Simulation summary

PET-OMAD-S (machine-learned potential) run on alpha-CTa2, neutral vacant C site, tantalum-rich, 27 atoms/cell finished: E_form = 0.60 eV
DFT-r2SCAN run on AgBiLa2 (P4/mmm), neutral Ag-on-La antisite defect, vs. pure elements, 32 atoms/cell finished: E_form = 1.35 eV
BEEF-vdW run on RuBr3 (P63/mcm), neutral Br interstitial, 24-atom cell, Ru-rich (remark: doubtful: it includes the strain energy of another functional's geometry) finished: E_form = 2.65 eV
MACE-MPA-0 (machine-learned potential) run on Ba3Nb2S7 (I4/mmm), neutral S self-interstitial, vs. pure elements, 24 atoms/cell finished: E_form = 0.46 eV